Relaxed structures from a DFT study of interstitial Cu at the coherent twin boundary on (111) in GaP (F-43m); a rotation twin

They can include metastable forms, forms that only their symmetry keeps from distorting, and reference structures, such as a clean host or a free molecule. Many lattices were held, and may come from another functional. Learned potentials proposed many of the starting structures, and made any amorphous part.

A periodic cell with the fault and a point defect at one site (1 Cu, 144 Ga and 144 P atoms, charge +1), relaxed in r2SCAN:
289
Lattice="11.5961 -6.695 0 0 13.3901 0 0 0 37.8991" pbc="T T T"
P 5.804 -3.349 2.344
P 9.666 -3.345 2.342
P 0.004 0 2.343
P 3.871 0 2.342
P 7.734 0.001 2.342
P 1.938 3.348 2.342
P 9.672 3.349 2.342
P 5.81 3.351 2.336
P 0.004 6.697 2.344
P 3.871 6.693 2.342
P 7.738 6.697 2.342
P 1.939 10.039 2.342
Ga 7.737 -4.463 3.128
Ga 1.937 -1.119 3.117
Ga 5.804 -1.117 3.123
Ga 9.666 -1.113 3.123
Ga 0.002 2.234 3.117
Ga 3.878 2.236 3.108
Ga 7.74 2.233 3.121
Ga 1.937 5.58 3.123
Ga 5.806 5.582 3.121
Ga 9.668 5.579 3.127
Ga 0.006 8.928 3.128
Ga 3.871 8.924 3.123
P 7.739 -4.463 5.501
P 11.594 -4.46 5.493
P 5.804 -1.12 5.497
P 9.663 -1.111 5.495
P 3.896 2.247 5.482
P 7.744 2.235 5.492
P 1.935 5.583 5.497
P 5.811 5.585 5.492
P 9.666 5.579 5.501
P 0.007 8.93 5.502
P 3.872 8.919 5.495
P 1.937 12.267 5.493
Ga 1.959 1.129 6.188
Ga 7.737 -2.233 6.285
Ga 11.595 -2.225 6.266
Ga 5.82 1.113 6.266
Ga 9.671 1.119 6.285
Ga 3.876 4.48 6.266
Ga 7.734 4.462 6.287
Ga 11.595 4.465 6.288
Ga 1.936 7.813 6.285
Ga 5.807 7.812 6.285
Ga 9.667 7.805 6.288
Ga 3.872 11.15 6.266
P 11.54 -2.209 8.642
P 1.908 1.099 8.58
P 5.828 1.115 8.638
P 3.881 4.487 8.638
P 3.859 11.095 8.642
P 7.725 -2.232 8.657
P 9.663 1.121 8.656
P 7.722 4.456 8.659
P 11.585 4.458 8.661
P 1.931 7.803 8.657
P 5.804 7.805 8.656
P 9.656 7.801 8.661
Ga 3.949 -0.09 9.358
Ga 1.899 3.462 9.357
Ga 9.637 -3.365 9.461
Ga 7.748 -0.006 9.461
Ga 11.589 0.017 9.461
Ga 5.793 3.343 9.461
Ga 9.652 3.345 9.461
Ga 3.87 6.71 9.461
Ga 7.725 6.683 9.461
Ga 11.581 6.684 9.453
Ga 1.906 10.026 9.461
Ga 5.811 10.025 9.461
Cu 2.684 1.547 10.665
P 9.639 -3.362 11.836
P 7.732 -0.003 11.84
P 11.592 -0.005 11.838
P 5.796 3.345 11.84
P 9.653 3.339 11.839
P 3.865 6.695 11.84
P 7.719 6.688 11.839
P 1.909 10.027 11.836
P 5.793 10.039 11.838
P 3.892 -0.011 11.869
P 1.938 3.373 11.869
P 11.573 6.681 11.856
Ga 7.718 -2.23 12.642
Ga 11.544 -2.231 12.632
Ga 9.661 1.112 12.642
Ga 11.579 4.444 12.648
Ga 7.729 4.461 12.641
Ga 1.929 7.796 12.642
Ga 5.794 7.808 12.642
Ga 9.639 7.803 12.648
Ga 3.841 11.11 12.632
Ga 5.821 1.126 12.658
Ga 3.887 4.475 12.658
Ga 1.843 1.062 12.834
P 3.864 -2.231 14.995
P 7.73 -2.232 15.001
P 5.807 1.117 15.013
P 9.664 1.115 15.002
P 0 4.462 14.994
P 3.871 4.471 15.013
P 7.73 4.462 15.002
P 11.591 4.459 15.007
P 1.932 7.81 15.001
P 5.798 7.812 15.002
P 9.657 7.808 15.007
P 1.934 1.116 15.122
Ga 7.726 -4.462 15.8
Ga 11.565 -4.448 15.825
Ga 5.799 -1.118 15.797
Ga 9.661 -1.115 15.795
Ga 7.739 2.235 15.804
Ga 3.899 2.251 15.822
Ga 1.932 5.581 15.797
Ga 5.805 5.584 15.804
Ga 9.659 5.576 15.802
Ga -0.001 8.922 15.8
Ga 3.865 8.924 15.795
Ga 1.93 12.239 15.825
P 7.727 -4.463 18.16
P 11.587 -4.459 18.177
P 5.795 -1.118 18.157
P 9.662 -1.116 18.156
P 3.869 2.235 18.176
P 7.731 2.233 18.163
P 11.594 2.231 18.16
P 1.929 5.58 18.157
P 5.798 5.58 18.163
P 9.66 5.578 18.161
P 3.863 8.927 18.156
P 1.93 12.266 18.177
Ga 7.729 -0.001 18.949
Ga 3.863 6.695 18.949
Ga 9.653 -3.343 18.961
Ga 3.867 -0.002 18.956
Ga 11.593 0 18.952
Ga 9.663 3.347 18.955
Ga 1.93 3.352 18.956
Ga 5.803 3.351 18.961
Ga 7.729 6.697 18.955
Ga 11.59 6.693 18.956
Ga 1.931 10.034 18.961
Ga 5.795 10.042 18.952
P 11.594 -6.693 21.316
P 5.795 -3.345 21.312
P 9.659 -3.344 21.319
P 3.864 0.002 21.315
P 7.729 0.002 21.31
P 11.594 0.002 21.312
P 9.662 3.35 21.314
P 1.93 3.351 21.315
P 5.798 3.351 21.319
P 3.863 6.697 21.311
P 7.729 6.698 21.314
P 1.931 10.042 21.319
Ga 9.661 -5.577 22.106
Ga 3.864 -2.23 22.105
Ga 7.726 -2.228 22.106
Ga 11.593 -2.229 22.105
Ga 1.931 1.118 22.103
Ga 5.797 1.118 22.104
Ga 9.661 1.117 22.102
Ga 3.864 4.467 22.104
Ga 7.731 4.467 22.106
Ga 11.594 4.465 22.105
Ga 1.93 7.81 22.106
Ga 5.795 7.813 22.103
P 9.663 -5.576 24.467
P 3.865 -2.228 24.466
P 7.729 -2.228 24.467
P 1.932 1.12 24.465
P 5.798 1.119 24.466
P 9.663 1.119 24.464
P -0.001 4.467 24.466
P 3.865 4.468 24.466
P 7.731 4.467 24.467
P 1.932 7.813 24.467
P 5.797 7.815 24.464
P -0.001 11.162 24.467
Ga 7.73 -4.46 25.253
Ga 1.932 -1.112 25.254
Ga 5.797 -1.112 25.255
Ga 9.662 -1.112 25.253
Ga -0.001 2.236 25.254
Ga 3.865 2.235 25.253
Ga 7.73 2.235 25.253
Ga 1.932 5.582 25.255
Ga 5.797 5.583 25.253
Ga 9.663 5.583 25.255
Ga -0.001 8.93 25.253
Ga 3.864 8.93 25.254
P 7.732 -4.459 27.616
P 1.934 -1.111 27.616
P 5.799 -1.112 27.617
P 9.665 -1.112 27.616
P 0.002 2.236 27.616
P 3.867 2.236 27.615
P 7.732 2.236 27.616
P 1.934 5.583 27.617
P 5.799 5.583 27.616
P 9.665 5.584 27.617
P 0.001 8.931 27.616
P 3.867 8.931 27.616
Ga 5.8 -3.343 28.408
Ga 9.665 -3.343 28.407
Ga 0.002 0.004 28.408
Ga 3.867 0.004 28.408
Ga 7.732 0.004 28.408
Ga 1.934 3.352 28.408
Ga 5.799 3.352 28.408
Ga 9.665 3.352 28.408
Ga 0.001 6.699 28.408
Ga 3.867 6.699 28.408
Ga 7.732 6.699 28.408
Ga 1.934 10.047 28.407
P 5.801 -3.344 30.785
P 9.666 -3.344 30.785
P 0.003 0.004 30.785
P 3.868 0.004 30.785
P 7.733 0.004 30.785
P 1.935 3.351 30.785
P 5.8 3.351 30.785
P 9.666 3.351 30.785
P 0.002 6.699 30.785
P 3.868 6.699 30.785
P 7.733 6.699 30.785
P 1.935 10.046 30.785
Ga 7.734 -4.46 31.571
Ga 1.936 -1.112 31.571
Ga 5.801 -1.112 31.571
Ga 9.666 -1.112 31.571
Ga 0.003 2.236 31.571
Ga 3.868 2.236 31.571
Ga 7.733 2.236 31.571
Ga 1.935 5.583 31.571
Ga 5.801 5.583 31.571
Ga 9.666 5.583 31.571
Ga 0.003 8.931 31.571
Ga 3.868 8.931 31.571
P 7.734 -4.461 33.937
P 1.937 -1.113 33.937
P 5.801 -1.113 33.937
P 9.667 -1.113 33.937
P 0.004 2.235 33.937
P 3.869 2.234 33.937
P 7.734 2.235 33.937
P 1.936 5.582 33.937
P 5.802 5.582 33.937
P 9.668 5.582 33.936
P 0.003 8.929 33.937
P 3.869 8.929 33.937
Ga 9.667 -5.576 34.719
Ga 3.869 -2.229 34.72
Ga 7.734 -2.229 34.719
Ga 1.936 1.119 34.72
Ga 5.802 1.118 34.719
Ga 9.667 1.119 34.72
Ga 0.004 4.466 34.72
Ga 3.869 4.466 34.719
Ga 7.735 4.467 34.718
Ga 1.936 7.813 34.719
Ga 5.802 7.813 34.72
Ga 0.004 11.161 34.719
P 9.669 -5.577 37.089
P 3.871 -2.231 37.089
P 7.735 -2.23 37.089
P 1.937 1.117 37.089
P 5.803 1.117 37.088
P 9.668 1.118 37.089
P 0.004 4.466 37.089
P 3.87 4.464 37.088
P 7.738 4.466 37.087
P 1.937 7.811 37.088
P 5.803 7.812 37.089
P 0.005 11.16 37.089
Ga 5.803 -3.347 37.871
Ga 9.667 -3.345 37.869
Ga 0.004 0.001 37.87
Ga 3.87 0.001 37.869
Ga 7.735 0.002 37.87
Ga 1.937 3.349 37.869
Ga 9.669 3.35 37.87
Ga 5.805 3.35 37.865
Ga 0.004 6.697 37.871
Ga 3.87 6.696 37.87
Ga 7.737 6.697 37.87
Ga 1.938 10.043 37.869

A periodic cell with the fault and a point defect at one site (1 Cu, 144 Ga and 144 P atoms, charge +1), relaxed in r2SCAN:
289
Lattice="11.5961 -6.695 0 0 13.3901 0 0 0 37.8991" pbc="T T T"
Ga 9.642 -3.351 -0.003
Ga 7.737 -0.004 0.002
Ga 11.59 0.022 -0.003
Ga 9.69 3.342 -0.003
Ga 3.865 6.702 0.002
Ga 7.739 6.721 -0.003
Ga 11.589 6.691 0.002
Ga 1.92 10.026 -0.003
Ga 5.813 10.027 -0.003
Cu 3.894 2.255 0.753
P 9.661 -3.349 2.359
P 3.862 -0.003 2.357
P 7.734 -0.005 2.361
P 11.594 -0.001 2.36
P 1.928 3.346 2.356
P 5.796 3.347 2.352
P 9.66 3.346 2.36
P 3.862 6.702 2.361
P 7.727 6.694 2.36
P 11.587 6.69 2.361
P 1.93 10.042 2.359
P 5.796 10.042 2.36
Ga 11.583 -4.476 3.156
Ga 5.809 -1.12 3.156
Ga 9.667 -1.12 3.159
Ga 7.737 2.218 3.155
Ga 11.594 2.231 3.159
Ga 1.935 5.591 3.156
Ga 5.789 5.592 3.155
Ga 9.654 5.574 3.159
Ga 3.863 8.933 3.159
Ga 7.728 8.926 3.159
Ga 1.915 12.27 3.156
Ga 3.859 2.228 3.263
P 11.591 -4.463 5.516
P 5.793 -1.119 5.516
P 9.66 -1.117 5.518
P 7.728 2.233 5.516
P 11.592 2.23 5.518
P 1.926 5.579 5.516
P 5.797 5.578 5.516
P 9.66 5.578 5.518
P 3.862 8.926 5.518
P 7.727 8.926 5.518
P 1.929 12.271 5.517
P 3.862 2.231 5.58
Ga 7.729 -2.234 6.312
Ga 11.591 -2.232 6.314
Ga 1.909 1.104 6.324
Ga 5.814 1.103 6.325
Ga 9.661 1.114 6.312
Ga 3.862 4.486 6.325
Ga 7.729 4.463 6.313
Ga 11.591 4.461 6.312
Ga 1.929 7.812 6.312
Ga 5.795 7.812 6.312
Ga 9.657 7.809 6.312
Ga 3.861 11.156 6.314
P 7.726 -2.233 8.671
P 11.591 -2.233 8.672
P 1.926 1.113 8.679
P 5.796 1.113 8.679
P 9.659 1.115 8.671
P 3.861 4.465 8.679
P 7.727 4.462 8.672
P 11.591 4.462 8.671
P 1.928 7.809 8.671
P 5.793 7.81 8.671
P 9.659 7.809 8.671
P 3.861 11.156 8.672
Ga 9.658 -3.349 9.469
Ga 3.861 -0.004 9.472
Ga 7.73 -0.003 9.473
Ga 11.592 0 9.469
Ga 1.926 3.348 9.472
Ga 5.796 3.348 9.472
Ga 9.659 3.346 9.469
Ga 3.861 6.698 9.473
Ga 7.726 6.694 9.469
Ga 11.588 6.692 9.474
Ga 1.927 10.041 9.469
Ga 5.794 10.041 9.469
P 9.66 -3.349 11.842
P 3.862 -0.001 11.843
P 7.728 -0.001 11.845
P 11.593 -0.001 11.842
P 1.929 3.347 11.843
P 5.795 3.347 11.843
P 9.66 3.347 11.842
P 3.862 6.696 11.845
P 7.727 6.694 11.842
P 11.592 6.694 11.845
P 1.929 10.042 11.842
P 5.795 10.042 11.842
Ga 7.728 -2.233 12.635
Ga 11.592 -2.232 12.635
Ga 1.929 1.115 12.635
Ga 5.795 1.115 12.635
Ga 9.661 1.115 12.635
Ga 3.862 4.463 12.635
Ga 7.728 4.463 12.635
Ga 11.592 4.462 12.635
Ga 1.929 7.811 12.635
Ga 5.795 7.81 12.636
Ga 9.659 7.81 12.635
Ga 3.862 11.157 12.635
P 7.729 -2.232 14.997
P 11.594 -2.232 14.996
P 1.931 1.116 14.996
P 5.796 1.116 14.996
P 9.662 1.116 14.997
P 3.863 4.463 14.996
P 7.729 4.463 14.996
P 11.594 4.463 14.997
P 1.93 7.811 14.997
P 5.796 7.811 14.997
P 9.661 7.811 14.996
P 3.864 11.158 14.996
Ga 7.729 -4.464 15.785
Ga 11.594 -4.463 15.784
Ga 5.796 -1.116 15.784
Ga 9.661 -1.116 15.785
Ga 3.863 2.231 15.784
Ga 7.729 2.231 15.784
Ga 11.594 2.232 15.785
Ga 1.931 5.579 15.784
Ga 5.796 5.579 15.784
Ga 9.661 5.579 15.785
Ga 3.863 8.926 15.785
Ga 1.931 12.274 15.784
P 7.73 -4.463 18.149
P 1.932 -1.116 18.149
P 5.798 -1.116 18.149
P 9.663 -1.115 18.149
P 0 2.232 18.149
P 3.865 2.232 18.149
P 7.73 2.232 18.149
P 1.932 5.58 18.149
P 5.798 5.579 18.149
P 9.663 5.58 18.149
P 0 8.927 18.149
P 3.865 8.927 18.149
Ga 5.798 -3.347 18.936
Ga 9.663 -3.347 18.936
Ga 0 0 18.936
Ga 3.865 0 18.936
Ga 7.731 0 18.936
Ga 1.933 3.348 18.935
Ga 5.798 3.348 18.936
Ga 9.663 3.348 18.936
Ga 0 6.695 18.936
Ga 3.865 6.695 18.936
Ga 7.731 6.695 18.936
Ga 1.933 10.043 18.936
P 5.8 -3.347 21.303
P 9.665 -3.347 21.302
P 0.002 0.001 21.303
P 3.867 0.001 21.302
P 7.732 0.001 21.302
P 1.934 3.348 21.302
P 5.8 3.348 21.302
P 9.665 3.348 21.302
P 0.002 6.696 21.302
P 3.867 6.696 21.302
P 7.733 6.696 21.302
P 1.934 10.043 21.302
Ga 9.665 -5.578 22.088
Ga 3.867 -2.231 22.087
Ga 7.733 -2.231 22.087
Ga 1.935 1.117 22.087
Ga 5.8 1.116 22.087
Ga 9.665 1.117 22.088
Ga 0.002 4.464 22.087
Ga 3.867 4.464 22.087
Ga 7.733 4.464 22.087
Ga 1.935 7.812 22.087
Ga 5.8 7.811 22.088
Ga 0.002 11.159 22.088
P 9.667 -5.578 24.456
P 3.869 -2.231 24.455
P 7.734 -2.231 24.456
P 1.936 1.117 24.456
P 5.802 1.117 24.456
P 9.667 1.117 24.456
P 0.003 4.465 24.455
P 3.869 4.464 24.456
P 7.734 4.464 24.455
P 1.936 7.812 24.456
P 5.802 7.812 24.456
P 0.004 11.159 24.456
Ga 7.735 -4.463 25.239
Ga 1.937 -1.115 25.238
Ga 5.802 -1.115 25.238
Ga 9.667 -1.115 25.239
Ga 0.004 2.233 25.238
Ga 3.869 2.232 25.239
Ga 7.735 2.233 25.238
Ga 1.936 5.58 25.238
Ga 5.802 5.58 25.238
Ga 9.667 5.58 25.239
Ga 0.004 8.928 25.239
Ga 3.869 8.927 25.239
P 7.735 -4.462 27.608
P 1.938 -1.115 27.607
P 5.803 -1.115 27.607
P 9.668 -1.115 27.608
P 0.004 2.233 27.607
P 3.87 2.233 27.608
P 7.736 2.233 27.607
P 1.937 5.58 27.607
P 5.803 5.58 27.607
P 9.668 5.58 27.609
P 0.005 8.928 27.608
P 3.87 8.928 27.608
Ga 5.803 -3.346 28.396
Ga 9.668 -3.347 28.396
Ga 0.005 0.001 28.393
Ga 3.87 0.001 28.394
Ga 7.735 0.001 28.394
Ga 1.937 3.349 28.394
Ga 5.803 3.349 28.394
Ga 9.668 3.348 28.396
Ga 0.005 6.696 28.396
Ga 3.87 6.695 28.394
Ga 7.735 6.696 28.396
Ga 1.937 10.043 28.396
P 5.802 -3.346 30.78
P 9.667 -3.347 30.781
P 0.006 0.002 30.776
P 3.87 0 30.779
P 7.734 0.001 30.777
P 1.936 3.349 30.779
P 5.803 3.349 30.779
P 9.668 3.348 30.781
P 0.004 6.696 30.781
P 3.869 6.695 30.777
P 7.734 6.696 30.781
P 1.936 10.043 30.781
Ga 7.735 -4.462 31.564
Ga 1.936 -1.114 31.562
Ga 5.803 -1.114 31.562
Ga 9.666 -1.114 31.559
Ga 0.005 2.232 31.561
Ga 3.869 2.232 31.554
Ga 7.734 2.232 31.562
Ga 1.938 5.58 31.562
Ga 5.801 5.58 31.562
Ga 9.67 5.582 31.558
Ga 0.004 8.927 31.564
Ga 3.869 8.926 31.56
P 7.733 -4.463 33.936
P 1.934 -1.115 33.935
P 5.803 -1.114 33.936
P 9.66 -1.112 33.93
P 0.003 2.23 33.935
P 3.867 2.232 33.928
P 7.733 2.23 33.936
P 1.937 5.581 33.936
P 5.798 5.58 33.936
P 9.674 5.584 33.928
P 0.003 8.927 33.936
P 3.868 8.92 33.93
Ga 9.664 -5.577 34.72
Ga 7.733 -2.233 34.721
Ga 11.594 -2.228 34.694
Ga 1.939 1.119 34.71
Ga 5.795 1.119 34.711
Ga 9.667 1.117 34.72
Ga 3.868 4.457 34.711
Ga 7.74 4.468 34.69
Ga 1.934 7.812 34.721
Ga 5.802 7.812 34.721
Ga 0.003 11.157 34.72
Ga 3.868 11.154 34.695
P 9.671 -5.572 37.092
P 7.723 -2.228 37.093
P 11.541 -2.198 37.07
P 1.933 1.117 37.097
P 5.796 1.12 37.098
P 9.657 1.121 37.093
P 3.868 4.459 37.098
P 7.799 4.503 37.066
P 1.933 7.803 37.093
P 5.799 7.803 37.093
P 3.867 11.096 37.071
P 0.01 11.162 37.092
Ga 5.914 3.413 37.843
Ga 3.862 -0.112 37.853
Ga 1.831 3.402 37.851

A periodic cell with the fault and a point defect at one site (1 Cu, 144 Ga and 144 P atoms, charge +1), relaxed in r2SCAN:
289
Lattice="11.5961 -6.695 0 0 13.3901 0 0 0 37.8991" pbc="T T T"
Cu 1.949 1.126 1.561
P 9.653 -3.339 2.349
P 5.815 3.356 2.35
P 1.936 10.027 2.349
P 3.894 -0.014 2.366
P 7.741 0.006 2.351
P 11.593 0.004 2.352
P 9.668 3.342 2.352
P 1.936 3.378 2.366
P 3.877 6.699 2.352
P 7.729 6.7 2.351
P 11.579 6.684 2.364
P 5.801 10.036 2.352
Ga 7.732 -4.464 3.158
Ga 11.558 -4.437 3.186
Ga 5.855 -1.145 3.175
Ga 9.668 -1.113 3.158
Ga 7.737 2.231 3.158
Ga 3.911 2.257 3.187
Ga 1.937 5.642 3.175
Ga 5.802 5.583 3.158
Ga 9.618 5.552 3.173
Ga 0.001 8.927 3.158
Ga 3.872 8.927 3.158
Ga 1.937 12.226 3.186
P 7.732 -4.462 5.518
P 1.935 -1.116 5.534
P 5.801 -1.116 5.527
P 9.666 -1.115 5.518
P 0.003 2.232 5.534
P 3.869 2.232 5.535
P 7.736 2.233 5.518
P 1.936 5.58 5.527
P 5.803 5.58 5.518
P 9.668 5.58 5.526
P 0.003 8.925 5.518
P 3.869 8.925 5.518
Ga 9.659 -5.578 6.318
Ga 7.738 -2.233 6.318
Ga 1.936 1.116 6.321
Ga 5.808 1.117 6.319
Ga 9.667 1.116 6.315
Ga -0.001 4.468 6.318
Ga 3.873 4.469 6.319
Ga 7.732 4.462 6.317
Ga 1.937 7.815 6.318
Ga 5.801 7.811 6.315
Ga 0.001 11.152 6.318
Ga 3.87 11.152 6.318
P 9.665 -5.58 8.675
P 3.868 -2.233 8.675
P 7.733 -2.232 8.675
P 1.935 1.116 8.677
P 5.802 1.115 8.675
P 9.666 1.115 8.673
P 0.002 4.464 8.675
P 3.868 4.464 8.675
P 7.733 4.463 8.675
P 1.935 7.811 8.675
P 5.801 7.811 8.673
P 0.002 11.157 8.675
Ga 5.801 -3.349 9.473
Ga 9.666 -3.348 9.473
Ga 0.001 -0.001 9.473
Ga 3.87 -0.001 9.472
Ga 7.735 -0.001 9.473
Ga 1.936 3.349 9.472
Ga 5.801 3.348 9.473
Ga 9.665 3.346 9.473
Ga 0.002 6.696 9.473
Ga 3.869 6.697 9.473
Ga 7.732 6.695 9.473
Ga 1.935 10.042 9.473
P 5.798 -3.348 11.845
P 9.664 -3.348 11.845
P 0 -0.001 11.844
P 3.865 -0.001 11.844
P 7.731 -0.001 11.844
P 1.933 3.347 11.844
P 5.798 3.347 11.845
P 9.663 3.347 11.844
P 0 6.695 11.845
P 3.866 6.695 11.845
P 7.73 6.694 11.844
P 1.933 10.042 11.845
Ga 9.663 -5.58 12.637
Ga 3.865 -2.232 12.637
Ga 7.731 -2.232 12.637
Ga 1.932 1.115 12.636
Ga 5.798 1.115 12.637
Ga 9.663 1.115 12.637
Ga 0 4.463 12.637
Ga 3.865 4.463 12.637
Ga 7.73 4.463 12.637
Ga 1.932 7.81 12.637
Ga 5.798 7.81 12.637
Ga -0.001 11.157 12.637
P 7.729 -2.232 14.997
P 11.594 -2.232 14.997
P 1.931 1.115 14.997
P 5.796 1.115 14.997
P 9.662 1.115 14.998
P 3.864 4.463 14.997
P 7.729 4.463 14.997
P 11.594 4.463 14.997
P 1.931 7.81 14.998
P 5.796 7.81 14.998
P 9.662 7.81 14.997
P 3.864 11.158 14.998
Ga 11.594 -4.464 15.786
Ga 5.796 -1.116 15.786
Ga 9.661 -1.117 15.786
Ga 3.863 2.231 15.786
Ga 7.729 2.231 15.786
Ga 11.594 2.231 15.786
Ga 1.931 5.578 15.786
Ga 5.796 5.579 15.786
Ga 9.661 5.578 15.786
Ga 3.863 8.926 15.786
Ga 7.729 8.926 15.786
Ga 1.931 12.274 15.786
P 11.593 -4.464 18.15
P 5.795 -1.116 18.15
P 9.66 -1.116 18.15
P 3.862 2.231 18.149
P 7.727 2.231 18.15
P 11.593 2.231 18.15
P 1.929 5.579 18.15
P 5.795 5.579 18.15
P 9.66 5.579 18.15
P 3.862 8.926 18.15
P 7.727 8.926 18.15
P 1.929 12.274 18.15
Ga 9.66 -3.348 18.937
Ga 3.862 0 18.937
Ga 7.727 0 18.937
Ga 11.592 0 18.937
Ga 1.929 3.347 18.937
Ga 5.794 3.347 18.937
Ga 9.66 3.347 18.937
Ga 3.862 6.695 18.937
Ga 7.727 6.695 18.937
Ga 11.592 6.695 18.937
Ga 1.929 10.042 18.937
Ga 5.794 10.042 18.937
P 9.66 -3.347 21.303
P 3.862 0 21.302
P 7.727 0 21.303
P 11.592 0 21.303
P 1.929 3.348 21.302
P 5.794 3.348 21.303
P 9.66 3.348 21.303
P 3.861 6.695 21.302
P 7.727 6.695 21.303
P 11.592 6.695 21.303
P 1.929 10.043 21.303
P 5.794 10.043 21.303
Ga 7.727 -2.231 22.088
Ga 11.592 -2.232 22.088
Ga 1.929 1.116 22.088
Ga 5.794 1.116 22.088
Ga 9.659 1.116 22.088
Ga 3.861 4.464 22.088
Ga 7.727 4.464 22.088
Ga 11.592 4.464 22.088
Ga 1.929 7.811 22.088
Ga 5.794 7.811 22.088
Ga 9.659 7.811 22.088
Ga 3.861 11.159 22.088
P 9.661 -5.579 24.456
P 3.863 -2.231 24.456
P 7.728 -2.231 24.456
P 11.593 -2.231 24.456
P 1.929 1.116 24.456
P 5.795 1.117 24.456
P 9.661 1.116 24.456
P 3.863 4.464 24.456
P 7.727 4.464 24.456
P 11.593 4.464 24.456
P 1.929 7.811 24.456
P 5.795 7.812 24.456
Ga 7.728 -4.463 25.239
Ga 11.593 -4.462 25.239
Ga 1.93 -1.115 25.239
Ga 5.795 -1.115 25.239
Ga 9.66 -1.115 25.239
Ga 3.862 2.232 25.239
Ga 7.728 2.232 25.239
Ga 11.593 2.233 25.239
Ga 1.93 5.58 25.239
Ga 5.795 5.58 25.239
Ga 9.66 5.58 25.239
Ga 3.862 8.927 25.239
P 7.729 -4.463 27.608
P 11.595 -4.462 27.608
P 1.931 -1.115 27.608
P 5.797 -1.115 27.608
P 9.662 -1.115 27.608
P 3.864 2.232 27.608
P 7.73 2.232 27.608
P 11.595 2.232 27.608
P 1.931 5.58 27.608
P 5.797 5.58 27.608
P 9.662 5.58 27.608
P 3.864 8.927 27.608
Ga 11.595 -6.694 28.394
Ga 5.797 -3.347 28.395
Ga 9.662 -3.347 28.395
Ga 3.864 0.001 28.395
Ga 7.729 0.001 28.395
Ga 11.595 0.001 28.395
Ga 1.932 3.348 28.395
Ga 5.797 3.348 28.394
Ga 9.662 3.348 28.396
Ga 3.864 6.696 28.396
Ga 7.73 6.696 28.396
Ga 1.931 10.043 28.395
P 5.798 -3.347 30.778
P 9.662 -3.346 30.778
P 0 0 30.779
P 3.867 0 30.779
P 7.731 0.001 30.779
P 1.933 3.349 30.779
P 5.8 3.349 30.778
P 9.664 3.348 30.779
P 0 6.695 30.778
P 3.866 6.696 30.779
P 7.731 6.696 30.779
P 1.933 10.041 30.778
Ga 7.731 -4.463 31.562
Ga 1.934 -1.117 31.557
Ga 5.8 -1.116 31.562
Ga 9.664 -1.114 31.562
Ga -0.001 2.233 31.557
Ga 3.868 2.233 31.557
Ga 7.732 2.232 31.562
Ga 1.934 5.581 31.562
Ga 5.799 5.58 31.562
Ga 9.663 5.579 31.562
Ga 0 8.927 31.562
Ga 3.867 8.927 31.562
P 7.731 -4.462 33.933
P 11.589 -4.458 33.932
P 5.802 -1.117 33.934
P 9.664 -1.114 33.933
P 3.876 2.237 33.932
P 7.734 2.233 33.934
P 1.934 5.582 33.934
P 5.801 5.581 33.934
P 9.664 5.579 33.934
P 0.002 8.925 33.933
P 3.868 8.925 33.933
P 1.934 12.265 33.932
Ga 3.873 -2.235 34.714
Ga 7.735 -2.232 34.718
Ga 1.935 1.117 34.654
Ga 5.806 1.113 34.714
Ga 9.666 1.117 34.719
Ga 0.001 4.47 34.714
Ga 3.868 4.471 34.714
Ga 7.732 4.463 34.718
Ga 11.593 4.46 34.714
Ga 1.935 7.813 34.718
Ga 5.8 7.811 34.719
Ga 9.659 7.809 34.713
P 9.652 -5.571 37.087
P 7.732 -2.231 37.09
P 11.584 -2.222 37.087
P 1.935 1.116 37.065
P 5.815 1.124 37.088
P 9.666 1.116 37.091
P 3.882 4.472 37.088
P 7.735 4.464 37.091
P 1.936 7.81 37.09
P 5.801 7.812 37.091
P 0.003 11.142 37.087
P 3.868 11.142 37.087
Ga 3.912 -0.025 37.85
Ga 1.935 3.399 37.85
Ga 11.556 6.671 37.85
Ga 5.808 -3.351 37.882
Ga 9.661 -3.344 37.882
Ga 7.741 -0.003 37.882
Ga 9.66 3.344 37.882
Ga 5.807 3.351 37.883
Ga 0.003 6.704 37.882
Ga 3.869 6.703 37.882
Ga 7.727 6.692 37.882
Ga 1.936 10.037 37.882
